Computed values

Calculations on V3MoMn2 (P4/mmm) with r²SCAN yield a reflectance (450 nm) of 53 %, a reflectance (550 nm) of 57 %, a reflectance (633 nm) of 59 % and a reflectance (650 nm) of 60 %.